- BiAsO3 (#4): r2SCAN+D4 (remark: without LO-TO splitting) ω_max(Γ) 727 cm^-1
- Ti6Os5Cd (P4/mmm): DFT-r2SCAN E_form -0.66 eV per atom
- Ni3Be2Zn (#123): DFT-r2SCAN line resistivity at 8 nm linewidth and 300 K (square cross-section, r2SCAN with any spin-orbit coupling correction) 24.3 micro-ohm cm, r2SCAN Drude scattering time τ of electrons at 300 K, including any SOC correction 29.5 fs, phonon-limited electrical resistivity at 77 K from the Ziman formula 0.55 micro-ohm cm, ħω_p (r2SCAN, incl. any SOC correction) 5.50 eV, phonon-limited TCR at 300 K (r2SCAN, including any SOC correction) 0.416 % per K, ρ_max/ρ_min over directions (r2SCAN, SOC-corrected where applicable) 1.03
- ZnMn4Fe3N8 (P-4m2), j: 1.2, double counting: fixed, bands: r2scan, kelvin: 600, wavelength: 5000: r2SCAN+DMFT at 600 K with J = 1.2 eV, no U on the anions and a fixed double counting paramagnetic gap from the DMFT optics calculation 0.0 eV, R(5000 nm) from DMFT 81 %, DMFT-calculated linear absorption coefficient for 5000 nm light 24.1 per μm, ratio of DMFT to DFT optical spectral weight up to 0.5 eV 95 %, DMFT solar absorptance of a flat metal surface 42 %, DMFT luminous transmittance of a 10 nm thick metallic film 32 %
- NiPtSe2Br2 (#164): r2SCAN+rVV10 cell volume per atom 23.0 Å³ per atom
- ordered Hf0.5Ti0.5O2 (#15): DFT-r2SCAN shear modulus 97 GPa, tensile modulus 255 GPa
- CuMgVO4(OH) (#19), temperature: 300: DFT-HSE06 (remark: without scattering by spins) κL along the highest-κL direction (BTE, HSE06, 300 K) 2.79 W/m·K, average isotopically pure lattice thermal conductivity at 300 K (BTE, HSE06) 2.31 W/m·K, a-axis lattice thermal conductivity at 300 K (BTE, HSE06) 1.74 W/m·K, lattice thermal conductivity along the b axis at 300 K from the Boltzmann transport equation with HSE06 2.31 W/m·K, lattice thermal cond. κ_latt ∥ c (T = 300 K, HSE06, Boltzmann eq.) 2.79 W/m·K
- Bi2SnS4 (#62): DFT-r2SCAN B0 27 GPa
- CuGe2BP4 (I-42m): HSE06+D3 cell volume per atom 16.3 Å³ per atom
- Gd2C (P-3m1): DFT-r2SCAN cell volume per atom 23.6 Å³ per atom
- (201)-oriented HoRuGe surface (#62): DFT-r2SCAN E_vac − EF 3.65 eV
- Sr15LaBi12Br4 (#3): r2SCAN+rVV10 cell volume per atom 36.5 Å³ per atom
- Ba8Pt3Cu (#166): r2SCAN, with independent particles film k at 193 nm 0.85, Re(ñ) of the film at 193 nm 0.81
- HfTaZnGa4Si (#25), spin-orbit: if heavy: Ziman's formula (on r2SCAN's electron-phonon coupling, with PBEsol's spin-orbit correction) phonon-limited TCR at 300 K (r2SCAN, including any SOC correction) 0.373 % per K
- CsIn5Te8 (#3), temperature: 600, bands: hse06, carriers: holes, doping: 19: phonons at Γ and the response to a field (r2SCAN+rVV10) static dielectric constant used in AMSET 10.5, polar phonon effective energy ħω_eff 12 meV
- AlSbO4 (P21/c): r2SCAN, at 300 K with vibrations r2SCAN volume at 300 K including vibrational effects 10.37 Å³ per atom
- Li16Cu5Al11 (#216): DFT-r2SCAN spectral width of the transparent region above the lowest plasmon frequency 0.00 eV, width of the hyperbolic energy window 0.00 eV, CIELAB chroma 47, CIELAB L* 63, a* (CIE 1976 L*a*b*) 45, b* component in CIE L*a*b* color space -15
- Hf2AlC MAX phase (P63/mmc): Ziman's formula (on r2SCAN's electron-phonon coupling, with PBEsol's spin-orbit correction) phonon-limited TCR at 300 K (r2SCAN, including any SOC correction) 0.388 % per K
- chalcopyrite zinc silicon arsenide (#122), temperature: 300: Boltzmann equation in r2SCAN+rVV10 mean phonon thermal conductivity κph at 300 K calculated using r2SCAN with van der Waals corrections 22.8 W/m·K, lowest directional κL at 300 K (r2SCAN, phonon BTE) 21.22 W/m·K, max/min LTC anisotropy at 300 K (DFT-r2SCAN + BTE) 1.11, mean relative phonon linewidth at 300 K (BTE, r2SCAN) 0.44 %, coherence fraction κC/(κP + κC) at 300 K from r2SCAN BTE calculations 0.71 % [observed: thermal conductivity = 14 W/(m K) (298 K)]
- Cu6HfTaTe7I (#160): DFT-HSE06 calculated direct band gap 0.70 eV
- Sc3TiN3 (#8): DFT-r2SCAN cell volume per atom 12.6 Å³ per atom
- ordered Hg0.5Zn0.5Br2 (#166), wavelength: 355, thickness: 2000, diameter: 50, bias: 3, gap: HSE06, bands: semilocal: AMSET (on r2SCAN's bands) electron mobility (μe) in the PD 8.6 cm² V⁻¹ s⁻¹, mobility μp of holes in the photodiode material 4.5 cm² V⁻¹ s⁻¹
- cubic perovskite cesium cadmium bromide (#221), temperature: 600, doping: 21: r2SCAN with spin-orbit coupling maximum n-type power factor at 600 K (τ = 10 fs) 5.0 μW/(cm K²), peak thermoelectric power factor (PF) for electrons along the most favorable axis at 600 K with a constant relaxation time of 10 fs 5.0 μW/(cm K²), hole transport effective mass at 600 K and a carrier density of 10²¹ cm⁻³ 1.90 m0, maximum p-type power factor at 600 K (τ = 10 fs) 54.7 μW/(cm K²), best-axis power factor S²σ at optimal hole doping at 600 K for a relaxation time of 10 fs 54.7 μW/(cm K²)
- PbSn2Te3 (#36): DFT-HSE06 calculated electronic band gap 0.72 eV